Task: estimate the LAK on r²SCAN geometries result for Ce-doped ZnO (P63mc, 2.08% of Zn sites substituted, 8.8×10²⁰ cm⁻³) (dopants neutral and periodically arranged, cell fixed at undoped r2SCAN, Wyckoff site symmetry m, no SOC) (remark: not checked against measurements; another form is close in energy, and other methods may prefer it; the relaxation didn't fully converge).
Answer: mean energy of the third-lowest majority-spin Ce f level in the conduction band (above the valence band edge) 4.62 eV, bottom of the third-lowest majority-spin Ce f level in the conduction band (above the valence band edge) 4.22 eV, top of the third-lowest majority-spin Ce f level in the conduction band (above the valence band edge) 4.77 eV, filling of the third-lowest majority-spin Ce f level in the conduction band 0.0 % and share on Ce of the third-lowest majority-spin Ce f level in the conduction band 85 %